{"compound": "orthorhombic Ta3Mn3Co3Al2Ga", "space_group": "Imm2, No. 44", "method": "r2SCAN meta-GGA", "B_0 [GPa]": 230}